Within DFT (PBEsol), Sn3SeTe2 (space group P-3m1) (+1% uniaxial strain along [0001]) is found to have a min. optical phonon freq. at Γ (imag. as negative) of 25.55 1/cm. NbRh6Ga (space group P4/mmm) was studied in DFT (r2SCAN), where its electronic DOS in a window of about ±0.2 eV centered on the Fermi energy equals 0.642 states/eV per atom. Within DFT (PBEsol), tetragonal CuIn3P2Te2 (space group #115) (remark: without LO-TO splitting) is found to have a highest phonon wavenumber at q = 0 (without LO–TO splitting) of 304 1/cm. Within DFT (PBEsol), cubic NiRhPdGa (space group #216) (-2% biaxial strain parallel to (001)) is found to have an atomic volume of 13.0 Å³ per atom.